First-principles data

Task: estimate the ωB97X-D3(BJ) result for gaseous YH(NHMe)2 (name: hydridobis(methylamido)yttrium).
Answer: Hirshfeld atomic charge of Y 0.79 e, Hirshfeld net atomic charge of the lone H substituent at the central Y -0.29 e and Hirshfeld charge on each methylamido ligand -0.25 e

Task: estimate the optB88-vdW//rev-vdW-DF2 result for Al(C2H5)2Cp adsorbed on Al-terminated RuAl(100) (remark: the same calculation in rev-vdW-DF2 missed its lab check).
Answer: formation energy (against Al(C2H5)2Cp(g)) -1.86 eV and formation energy E_f with respect to solid aluminum and gaseous CH4 and H2 6.55 eV

Q: What does r²SCAN-D4/SMD//B3LYP-D4 give for the aqueous cleavage of the Si-H bond of Si(BH3⁻)(SiH3)(OH)-H (a cluster model of silicon with boron) by OH⁻ (extra explicit waters: 3, etchant: 1 M, mechanism: associative) (remark: this method missed its lab check; continuum solvation is poor at so high a charge)?
A: The G_rel of the product complex (25 °C, reference: infinitely separated reactants) is -65.2 kJ/mol.

Task: estimate the LAK result for Si on Hf's site in a stack of monoclinic HfO2(010) between TiN(001) electrodes with 3.7 more O per nm² (3.6 Å from the electrode's outer plane at interface 1, in the monoclinic HfO2, at a site bonded to 6 O, 9.4×10¹³ per cm²) (remark: one site in one model; includes a wider rearrangement of the stack; only its sign was checked against measurements).
Answer: change in n-type Schottky barrier height, ΔSBH_n (positive with rising EWF) -0.10 eV

Task: estimate the ωB97M-V//r²SCAN+rVV10 with a CCSD(T) cluster correction result for the reaction O-H* + O-Si(nPr)(OMe)2* → (O)2Si(nPr)(OMe)* + MeOH (later ligand exchange; following O-H* + Si(nPr)(OMe)3 → O-Si(nPr)(OMe)2* + MeOH; the grafted Si is bonded to one O of the surface) on OH-terminated amorphous SiO2 (4.1 OH/nm²) (slab model with a 1.45 nm² lateral cell) (remark: r2SCAN+rVV10 missed its lab check on barriers; one patch of a glass that a learned potential made; the saddle covers only part of the step).
Answer: ΔE‡ 1.44 eV and barrier for the back reaction of the adsorbed products 1.11 eV

Q: What does HSE06 + transition-state theory with a kT/h prefactor give for O vacancy near the amorphous HfO2/amorphous InGa3Zn2O8 interface (0.1 Å into the amorphous HfO2 from interface 2, total charge +1, reaction: H in the O vacancy → the vacancy + H on a nearby anion) (remark: one path at one site in one model; not checked against measurements)?
A: The base-10 logarithm of the zero-point-corrected forward rate in s⁻¹ at 125 °C is -4.6 and the base-10 logarithm of the zero-point-corrected forward rate in s⁻¹ at 400 °C is 2.8.

Q: What does PW6B95-D3(BJ)//ωB97X-D3(BJ) give for the reactant complex (RC) of the silylation IrCl3(g) + SiH4(g) → Ir(SiH3)Cl2(g) + HCl(g) (in the S = 1 spin state) (remark: not checked against measurements; a run didn't converge; strong spin-orbit coupling is left out)?
A: The H − H(separated reactants) at 298 K is -104.8 kJ/mol.

Task: estimate the PBEsol (partly with r²SCAN force constants) + T-matrix and Boltzmann transport result for indium-site titanium in zinc-blende InAs (N_defect = 1e20 cm^-3, charge state +1, free-carrier scattering omitted) (remark: the same calculation in r2SCAN missed its lab check on dopants that give free carriers; the defect's scattering is probably a little low; the host's gap nearly or wholly closes in this functional).
Answer: mode-averaged phonon-defect scattering rate at 0.5 THz with only the interatomic force constants (IFCs) perturbed 0.22 ns⁻¹, mode-averaged phonon-defect scattering rate at 1 THz with only the interatomic force constants (IFCs) perturbed 9.2 ns⁻¹, mode-averaged phonon-defect scattering rate at 1.5 THz with only the interatomic force constants (IFCs) perturbed 49 ns⁻¹ and mode-averaged phonon-defect scattering rate at 2 THz with only the interatomic force constants (IFCs) perturbed 40 ns⁻¹

Task: estimate the CCSD(T)//ωB97X-D3(BJ) result for ion-pair production in the gas phase (e + InFBr → InF⁺ + Br⁻ + e) (remark: not checked against measurements).
Answer: thermochemical threshold at 0 K 7.98 eV

Task: estimate the r2SCAN result for an O atom (bonded to 1 In and 2 Ga; 2.55 Å from the defect) at interstitial H (charge -1; as H on metal; nearest metals Ga at 1.7 Å, In at 2.0 Å, Ga at 2.7 Å, In at 3.3 Å and In at 3.3 Å) in amorphous In-Ga oxide (In:Ga = 1:1) (remark: not checked against measurements; a learned potential made the glass; usually not the lowest form at this charge; without the cell's charged background, about 0.2 eV higher per unit of positive charge; with the core hole its sign may differ).
Answer: initial-state O 1s binding energy relative to the average for oxygen in the defect-free film 0.04 eV and O 1s binding energy shift without final-state effects, relative to the same atom in the absence of the defect -0.51 eV

Q: What does PBE0-D3(BJ)/SMD//B3LYP-D4 with no outer waters give for the aqueous conversion of [SiF3(OH)(H2O)] (trigonal bipyramidal, singlet) to [SiF3(OH)] (tetrahedral, singlet) (balanced by liquid water) (remark: not checked against measurements)?
A: The ΔG°(25 °C) is -13.8 kJ/mol.

Q: What does r2SCAN give for F on O's site in amorphous In-Ga-Zn oxide (In:Ga:Zn = 2:1:1) (at an O site originally bonded to Zn at 1.99 Å, Zn at 2.02 Å, In at 2.15 Å, In at 2.17 Å, Fermi level at the conduction band minimum, against ½F2 and ½O2) (remark: a learned potential made the glass; not checked against measurements; one site in one model; in a larger cell the conduction band may take its electrons; includes a lasting rearrangement of the glass)?
A: The E_form, charge state -1 is -0.12 eV.